First-principles data

## C5H5NS (space group P21/c)
r2SCAN + spin-orbit coupling results
valence spin splitting: 0.00 meV
valence spin splitting coefficient α: 0.00 eV Å
conduction spin splitting: 0.00 meV
conduction spin splitting coefficient α: 0.00 eV Å

## Rh$_{3}$Sn (space group Pm$\bar{3}$m)
r2SCAN results
formation energy: -0.24 eV per atom

## Cs$_{2}$MgZn$_{2}$S$_{4}$ (space group C2/m)
r2SCAN+rVV10 results
quadrupole coupling size (Mg): 12.0 MHz
highest NQR line (Mg): 3.59 MHz
field gradient Vzz (Zn): -3.75 ×10²¹ V/m²
field gradient's asymmetry (Zn): 0.89
quadrupole coupling size (Zn): 11.1 MHz
highest NQR line (Zn): 2.98 MHz

## ordered Hf$_{0.5}$Zr$_{1.5}$CTe (space group P3m1)
r2SCAN results
field gradient Vzz (Hf): 8.05 ×10²¹ V/m²
field gradient's asymmetry (Hf): 0.00
quadrupole coupling size (Hf): 656 MHz
highest NQR line (Hf): 141 MHz

## SrEu$_{2}$PdO$_{5}$ (space group P4/mbm)
HSE06 results
calculated band gap: 2.33 eV

## Na$_{5}$Ce$_{3}$O$_{8}$ (space group R$\bar{3}$m)
r2SCAN+U results
states at the Fermi level: 0.58 per eV per atom

## Sr$_{2}$RhGa$_{6}$ (space group P$\bar{3}$m1)
r2SCAN results
colour CIELAB (L*): 84
colour CIELAB (a*): 1
colour CIELAB (b*): 9
colour CIELAB (C*): 9

## YPdPt$_{4}$ (space group P$\bar{6}$m2)
r2SCAN results
density: 15 g/cm³

## PdAu$_{3}$Ga$_{2}$ (space group C2/m)
r2SCAN results
interband ε2 (0.5 eV): 100
interband ε2 (0.75 eV): 62
interband ε2 (1 eV): 47
interband ε2 (1.25 eV): 36
interband ε2 (1.5 eV): 28
interband ε2 (2 eV): 16

## UNi$_{2}$Al$_{3}$ (space group P6/mmm)
r2SCAN results
largest spin moment within a sphere: 2.18 μB

## Ir$_{5}$Pt (space group Cmmm)
r2SCAN results
interband ε2 (0.5 eV): 205
interband ε2 (0.75 eV): 99
interband ε2 (1 eV): 58
interband ε2 (1.25 eV): 44
interband ε2 (1.5 eV): 37
interband ε2 (2 eV): 34

## ordered CaTe$_{0.5}$S$_{0.5}$ (space group R$\bar{3}$m)
r2SCAN+rVV10 results
bulk modulus: 51 GPa

## C$_{14}$H$_{14}$B$_{2}$N$_{2}$NiO$_{8}$S$_{4}$ (space group P$\bar{1}$)
r2SCAN+rVV10 results
quadrupole coupling size (Ni): 61.2 MHz
highest NQR line (Ni): 30.6 MHz
field gradient Vzz (B): 2.95 ×10²¹ V/m²
field gradient's asymmetry (B): 0.28
quadrupole coupling size (B): 2.90 MHz
highest NQR line (B): 1.47 MHz

## Y2Co3AlGe4 (space group P-4m2)
r2SCAN results
log moment slope with log volume: 3.00
hydrostatic bulk modulus: 119 GPa

## Y2Ni2Ir (space group C2/c)
r2SCAN results
mean Bader charge (Y): 1.60 e
mean Bader charge (Ni): -0.74 e
mean Bader charge (Ir): -1.72 e

## Sr$_{2}$Pd$_{4}$GeSb$_{3}$ (space group P$\bar{4}$m2)
r2SCAN results
formation energy: -0.80 eV per atom

## Sr$_{2}$MgPt$_{3}$Sb$_{4}$ (space group P$\bar{4}$m2)
r2SCAN results
density: 8.77 g/cm³

## rock-salt PbTe (space group Fm-3m)
r2SCAN+rVV10 results
electrons per atom (filled shells, Pb 6s): 1.9
band centre from the valence band top (filled shells, Pb 6s): -7.61 eV
electrons per atom (filled shells, Pb 6p): 1.8
electrons per atom (filled shells, Te 5s): 1.8
band centre from the valence band top (filled shells, Te 5s): -10.69 eV
electrons per atom (filled shells, Te 5p): 4.4

## ordered W$_{0.25}$Mo$_{0.75}$ (space group R$\bar{3}$m)
r2SCAN results
reflectance (450 nm): 60 %
reflectance (550 nm): 59 %
reflectance (633 nm): 59 %
reflectance (650 nm): 58 %

## Cs$_{2}$RbMnO$_{4}$ (space group Imm2)
r2SCAN+U results
electron density of states mass: 8.8 m_e
effective density of conduction states at 300 K: 6.6e+20 per cm³
distance to the next conduction band of its spin: 0.06 eV
distance to the conduction bottom of the other spin: 0.38 eV
hole mass: 9.8 m_e
hole density of states mass: 8.6 m_e

## Cs$_{2}$Li$_{2}$HfS$_{4}$ (space group C2/m)
r2SCAN + spin-orbit coupling results
valence spin splitting: 0.00 meV
valence spin splitting coefficient α: 0.00 eV Å
conduction spin splitting: 0.00 meV
conduction spin splitting coefficient α: 0.00 eV Å

## Ga$_{4}$Bi (space group Imma)
r2SCAN results
interband ε2 (0.5 eV): 156
interband ε2 (0.75 eV): 127
interband ε2 (1 eV): 96
interband ε2 (1.25 eV): 78
interband ε2 (1.5 eV): 70
interband ε2 (2 eV): 35

## La$_{3}$Zn$_{2}$ (space group P4/mmm)
r2SCAN results
formation energy: -0.27 eV per atom

## RbTl4Cl5 (space group Immm)
r2SCAN+rVV10 results
mean Bader basin volume (Rb): 27.9 Å³
mean Bader basin volume (Tl): 32.5 Å³
mean Bader basin volume (Cl): 33.8 Å³